First-principles data

PBEsol gives sodium octafluorotantalate (C2/c) a theoretical minimum vertical band gap of 5.023 eV.

SG4 predicts that rock-salt InSe (Fm-3m) (at 1.5 GPa) has an atomic volume of 23.7 A^3/atom.

PET-MAD-S 1.6 (machine-learned potential) predicts that CsPo (F$\bar{4}$3m) has a polycrystalline shear modulus in the Voigt-Reuss-Hill approximation of 3.06 GPa, a polycrystalline Young's modulus (Hill) of 7.70 GPa, a Poisson's ratio ν$_{H}$ in the Hill approximation of 0.256, a polycrystalline longitudinal elastic wave velocity v$_{l}$ of 1.801 km s⁻¹, an aggregate shear-wave velocity V$_{S}$ of 1.031 km s⁻¹ and a Debye temperature from elastic constants of 73.85 K.

PBEsol gives SrCoZnGa2 (P4/mmm) a reflectance at 589 nm of 52.61 %, a real refractive index (589 nm) of 4.130, a k (589 nm) of 2.923, a real refractive index (193 nm) of 1.061 and a k (193 nm) of 1.977.

r2SCAN gives ZrPd$_{6}$Ga (Amm2) an atomic volume of 15.4 A^3/atom.

r2SCAN gives PdPt$_{3}$Ge$_{8}$ (Pm$\bar{3}$m) (in the PdPt$_{3}$Sn$_{8}$ lattice) a reflectance at 589 nm of 70.55 %, a k (589 nm) of 4.145 and a k (193 nm) of 2.096.

r2SCAN predicts that VTaNbN$_{3}$ (P3m1) (at 6 gigapascals) has an a-axis length of 3.036 angstrom, a unit cell dimension c of 7.441 angstrom, a mass density of 10.26 g/cm^3, an average nearest-neighbor distance ⟨d$_{NN}$⟩ of 2.126 angstrom, a smallest first-neighbour distance of nitrogen of 2.083 angstrom and a longest N bond length in the first coordination shell of 2.213 angstrom.

sX-LDA gives Ag$_{4}$In$_{4}$Se$_{5}$S$_{3}$ (P1) (+2% biaxial (001) strain at constant perpendicular cell length) a theoretical minimum vertical band gap of 1.105 eV.

PBEsol predicts that ordered Pd$_{2}$Ge$_{0.5}$Si$_{0.5}$ (P4/mmm) has a theoretical electronic band gap of 0.00 eV.

r2SCAN predicts that ordered Si$_{0.5}$Sn$_{0.5}$ (P6$_{3}$mc) has a Debye temperature from elastic constants of 337.1 K.

optPBE-vdW gives W$_{2}$CoIr (Pmma) a DOS within ~0.4 eV of E$_{F}$ of 0.803 states/eV per atom.

PBEsol+D3 gives MgLi$_{2}$PbS$_{4}$ (I$\bar{4}$2m) a hole effective mass (harmonic mean over directions) of 0.611 m_e.

PBEsol predicts that V$_{3}$NiN (Pm$\bar{3}$m) (in the V$_{3}$PtN lattice) has a DOS within ~0.2 eV of E$_{F}$ of 1.022 states/eV per atom, a polycrystalline shear modulus in the Voigt-Reuss-Hill approximation of 93.40 GPa, a polycrystalline Young's modulus (Hill) of 243.2 GPa, an elastic constant C$_{11}$ of 373.5 GPa, an elastic constant C$_{12}$ of 120.0 GPa and an elastic constant C$_{44}$ of 76.01 GPa.

HSE06+D3(BJ) predicts that gold triiodide (P2$_{1}$/c) has a theoretical minimum vertical band gap of 1.086 eV.

MACE-MPA-0 (machine-learned potential) predicts that LuPt3Ge (P4mm) (remark: without LO-TO splitting) has a highest optical phonon frequency at Γ of 286 cm-1.

HSE06 predicts that SrMnAgP (P4/nmm) has a DOS within ~0.2 eV of E$_{F}$ of 0.274 states/eV per atom, a DOS spin polarization near E$_{F}$ of -56.58 % and a max. atomic spin moment m$_{s}$ of 4.306 μ_B.

r2SCAN predicts that rock-salt tin monosulfide (Fm$\bar{3}$m) has an a-axis length of 5.811 angstrom, a mass density of 5.104 g/cm^3, an average nearest-neighbor distance ⟨d$_{NN}$⟩ of 2.905 angstrom, a smallest first-neighbour distance of sulfur of 2.905 angstrom and a longest S bond length in the first coordination shell of 2.905 angstrom. Experimentally, SnS (Fm-3m) has a = 5.8 Å (NaCl type, 298 K). Experimentally, SnS (Pnma) has a density of 5.08 g/cm³ (288 to 298 K).

r2SCAN+D3(BJ) gives carbon dioxide phase III (at 0.5 gigapascals) a hole effective mass (harmonic mean over directions) of 2.657 m_e.

HSE06@PBE gives M-carbon (C) (C2/m) a theoretical electronic band gap of 4.67 eV. Experiment gives C (diamond, Fd-3m) a band gap of 5.47 eV (undoped).

EAM (force field) predicts that MoWCo4Ni2 (Cmmm) (-1.2% biaxial strain in the (010) plane) (remark: doubtful: it relaxed to a cell whose proportions differ from the given one's by over 8%) has an elastic strain energy of 1.984 meV atom⁻¹ and a mean in-plane normal stress in the tension-positive convention of -2.349 GPa.

HSE06 predicts that BaTaO$_{3}$ (Pm$\bar{3}$m) has a DOS within ~0.2 eV of E$_{F}$ of 0.203 states/eV per atom.

r2SCAN gives ditungsten nitride (P4$_{2}$/mnm) a mass density of 16.95 g/cm^3, an average nearest-neighbor distance ⟨d$_{NN}$⟩ of 2.014 angstrom, an a-axis length of 5.122 angstrom, a unit cell dimension c of 2.850 angstrom and a mean distance between the tungsten site and the 3 closest atoms of 2.104 angstrom. As measured, W2N (cubic, Fm-3m) has a density of 17.7 g/cm³.

Stillinger-Weber (force field) predicts that ordered Cd$_{0.8}$Zn$_{0.2}$S (R3m) (under biaxial strain of +0.8% in the (0001) plane) has an atomic volume of 24.0 A^3/atom.

PBEsol+DMFT predicts that CoInAl$_{2}$ (Cmcm) has a largest long-lived d-shell local moment in the paramagnetic state of 0.100 μ_B, a max. d-shell μ$_{inst}$ of 1.322 μ_B and a m*/m$_{band}$ of 1.155.